Simulation summary

| Formula | Symmetry | System | Functional | Remark | Result | measured |
|---|---|---|---|---|---|---|
| Sc2Zn | Cmcm | - | vdW-DF-cx | - | energy of formation -0.3 eV per atom | - |
| Zr3Hf2NbN6 | P3m1 | - | vdW-DF3-opt1 | - | density of states within about 0.4 eV of the Fermi level 0.344 states/eV per atom | - |
| SrSiO₃ | P2₁2₁2₁ | - | SevenNet-0+D3(BJ) (machine-learned potential) | - | energy of formation -3.1 eV per atom | SrSiO3 (C2/c): formation enthalpy -1633.9 kJ/mol, or -3.3868 eV/atom (298 K) |
| Hf₄InGeN₂ | P6̄m2 | - | HSEsol | - | calculated band gap 0.0 eV | - |
| In₂Al₂AsSb₃ | R3m | - | MACE-MPA-0 (machine-learned potential) | - | energy of formation -0.2 eV per atom | - |
| BeZnTeS | Pm | - | r2SCAN | doubtful | hole mass (harmonic mean over directions) 0.494 m_e | - |
| Hf-Zr-Ni compound HfZrNi₄ | F4̄3m | - | r2SCAN | - | volume 14 Å³ per atom | - |
| Rb2RuClBr5 | I4mm | - | PBEsol+SOC | - | net moment 0.2 μB per atom | - |
| Cr-Ir compound CrIr₅ | P6̄2m | - | PBEsol | - | elastic constant C33 702.1 GPa; elastic constant C44 130.7 GPa; Poisson's ratio (Hill average) 0.295; longitudinal speed of sound in a polycrystal 5.440 km/s; transverse speed of sound in a polycrystal 2.933 km/s; elastic Debye temperature 408.3 K | - |
| defect chalcopyrite CdAl₂Te₄ | - | - | DD-RSH-CAM | - | calculated smallest direct gap 2.702 eV | - |
| barium scandium oxide Ba₂Sc₂O₅ | C2/m | - | DD-r2SCANH | - | calculated band gap 6.1 eV | - |
| strontium lead nitride SrPbN₂ | I4̄2d | - | r2SCAN | - | volume 18 Å³ per atom | - |
| NbMo₃C₂N₂ | P3̄m1 | - | PBEsol | - | lattice constant a 2.883 Å; lattice constant c 11.39 Å; density 8.768 g/cm³; mean distance to the nearest neighbour 2.167 Å | - |
| InGa5As6 | P3m1 | - | HSE06 | - | volume 24 Å³ per atom | - |
| Y₂C₃N₆ | C2/m | biaxial ε∥ = -1.5%, (001) plane | PBEsol | without LO-TO splitting | top optical phonon 2092 cm⁻¹ | - |
| indium gallium phosphide InGa₂P₃ | P3m1 | biaxial ε∥ = +0.8%, (0001) plane | DD-PBE0 | - | calculated band gap 1.4 eV | - |
| Sc-Pd-Ag compound Sc₃Pd₂Ag | P4/mmm | - | HSE06 | - | energy of formation -0.8 eV per atom | - |
| MgPt2Zn | P4/mmm | - | r2SCAN | - | resistivity at 300 K 4 μΩ cm | - |
| strontium palladium copper germanide SrPdCuGe₂ | I4̄m2 | - | r2SCAN | - | volume 19 Å³ per atom | - |
| PbSi5 | Imm2 | - | LDA | - | density of states within about 0.2 eV of the Fermi level 0.058 states/eV per atom | - |
| Ag-Sc-Zr compound AgSc₄Zr | P4/mmm | - | PBEsol | - | volume 22 Å³ per atom | - |
| InB4P3As2 | R3m | at 1.5 GPa | SevenNet-0 (machine-learned potential) | without LO-TO splitting | top optical phonon 766 cm⁻¹ | - |
| Nb-V-Mo compound Nb₂VMo | P4/mmm | - | mBEEF | - | density of states within about 0.2 eV of the Fermi level 1.141 states/eV per atom; mean Fermi velocity 4.755 10⁵ m/s | - |
| Mg-Sc-Cu compound MgScCu₄ | F4̄3m | cell parameters taken from MgYCu₄ | LDA | - | calculated band gap 0.0 eV | - |
| Ti-Pd-Au compound TiPdAu | I4mm | biaxial ε∥ = -1.5%, (110) plane | r2SCAN | - | volume 16 Å³ per atom | - |
| Pb3SeTe2 | Immm | - | PET-MAD-S 1.6 (machine-learned potential) | without LO-TO splitting | top optical phonon 110 cm⁻¹ | - |
| In₄Al₃P₂Sb₅ | R3m | - | MACE-MPA-0 (machine-learned potential) | - | shear modulus (Hill average) 19.67 GPa; Young's modulus (Hill average) 51.92 GPa; elastic constant C11 78.01 GPa; elastic constant C12 33.84 GPa; elastic constant C13 30.09 GPa; elastic constant C33 88.21 GPa | - |
| Sr-Zn-Mg compound Sr₄ZnMg | P4/mmm | - | HSE12s | - | density of states within about 0.2 eV of the Fermi level 0.830 states/eV per atom; shear modulus (Hill average) 10.12 GPa; Young's modulus (Hill average) 25.19 GPa; elastic constant C11 29.59 GPa; elastic constant C12 8.47 GPa; elastic constant C13 12.25 GPa | - |
| lutetium titanium oxide Lu₂Ti₂O₇ | C2/m | uniaxial [001] strain of +3% | PBEsol | - | energy relative to the unstrained cell 4.871 meV/atom; uniaxial stress, positive in tension 3.777 GPa | - |
| Al₂Ga₂P₂AsSb | Pmm2 | - | SCAN | - | energy of mixing from Ga4P2AsSb and Al4P2AsSb in the Pmm2 structure 3.869 meV/atom | - |
| Ba2SrPbTe4 | P2/m | - | r2SCAN | - | energy of formation -1.7 eV per atom | - |
| In3GaAlP5 | Cm | at 6 GPa | LDA | - | calculated smallest direct gap 1.360 eV | - |